Calculated properties

formula  functional  grain boundary segregation energy per defect [eV]  grain boundary energy (GBE) [J/m^2]  grain boundary excess volume [Å]  specific resistance AR [fΩ m²]
Σ27(552) grain boundary in Mo with C at interstitial site 2 and substitutional S at the tight site  r2SCAN  -2.43  0.138  0.688  1.084